Li4Ni3Co3Sn2O16 (#8)
functional: r2SCAN+U
average Bader volume per Li atom: 2.8 Å3
average Bader volume per Ni atom: 7.3 Å3
average Bader volume per Co atom: 7.1 Å3
average Bader volume per Sn atom: 10.1 Å3
average Bader volume per O atom: 12.1 Å3

CoNi2RhIr (#11)
functional: r²SCAN
average Bader volume per Co atom: 10.3 Å3
average Bader volume per Ni atom: 10.6 Å3
average Bader volume per Rh atom: 13.9 Å3
average Bader volume per Ir atom: 15.6 Å3

Fe6NiGaN2 (#225)
functional: r²SCAN
average Bader volume per Fe atom: 10.6 Å3
average Bader volume per Ni atom: 13.5 Å3
average Bader volume per Ga atom: 14.6 Å3
average Bader volume per N atom: 8.2 Å3

La5Cu2 (#15)
functional: r²SCAN
average Bader volume per La atom: 31.2 Å3
average Bader volume per Cu atom: 28.9 Å3

Sc4CoRh3 (P4/mmm)
functional: r²SCAN
average Bader volume per Sc atom: 10.2 Å3
average Bader volume per Co atom: 20.2 Å3
average Bader volume per Rh atom: 23.0 Å3

Ca3SiN3F (#15)
functional: r²SCAN
average Bader volume per Ca atom: 12.5 Å3
average Bader volume per Si atom: 3.2 Å3
average Bader volume per N atom: 17.6 Å3
average Bader volume per F atom: 15.8 Å3

C10H8N2S (#2)
functional: r2SCAN+rVV10
average Bader volume per C atom: 10.3 Å3
average Bader volume per H atom: 6.1 Å3
average Bader volume per N atom: 15.9 Å3
average Bader volume per S atom: 25.6 Å3

PbSc2Se4 (Pnma)
functional: r2SCAN+rVV10
average Bader volume per Pb atom: 24.1 Å3
average Bader volume per Sc atom: 10.8 Å3
average Bader volume per Se atom: 31.2 Å3

CsAgHgS2 (#67)
functional: r2SCAN+rVV10
average Bader volume per Cs atom: 36.8 Å3
average Bader volume per Ag atom: 23.2 Å3
average Bader volume per Hg atom: 22.3 Å3
average Bader volume per S atom: 28.4 Å3

Ba12Au5O2 (C2/m)
functional: r²SCAN
average Bader volume per Ba atom: 38.5 Å3
average Bader volume per Au atom: 54.6 Å3
average Bader volume per O atom: 19.1 Å3

Na2BaTa2O7 (#139)
functional: r²SCAN
average Bader volume per Na atom: 9.3 Å3
average Bader volume per Ba atom: 20.3 Å3
average Bader volume per Ta atom: 9.1 Å3
average Bader volume per O atom: 15.2 Å3

Co2ZrSi (#63)
functional: r²SCAN
average Bader volume per Co atom: 14.2 Å3
average Bader volume per Zr atom: 13.2 Å3
average Bader volume per Si atom: 13.7 Å3